* a-SiO2 surface at a coverage of 4.1 OH/nm², gain peak (mostly the antisymmetric deformation of CH3 bonded to O) in the infrared difference spectrum (after less before, reacting groups only, field normal to the surface, 20 cm-1 line width) of the step O-H* + O-Hf(OMe)3* → (O)2Hf(OMe)2* + MeOH (earlier: Hf(OMe)4 monomer binds at O-H and loses OMe as MeOH), 1.5 nm² supercell: r2SCAN+rVV10 (remark: not checked against measurements; one small patch, and a learned potential made the glass; the product may have lower forms) increase in infrared intensity per cell (equivalent single line of the same height) 4.4 km/mol
* otherwise H-passivated (110) surface of Si, gain peak (mostly the Si-H stretch of SiH bonded to three Si) in the infrared difference spectrum (after less before, reacting groups only, field normal to the surface, 20 cm-1 line width) of the step BCl3(g) → BCl2* + Cl* (at two bonded surface atoms (bare Si and bare Si)), 1.3 nm² supercell: r2SCAN+rVV10 (remark: not checked against measurements; the product may have lower forms) increase in infrared intensity per cell (equivalent single line of the same height) 14 km/mol